Computed values

K2Mn2O3 (P21/c)
functional: r²SCAN+U
volume: 15.9 Å³ per atom

Ca2Cu3P4 (Ibam)
functional: DFT-r2SCAN
volume: 16.7 Å³ per atom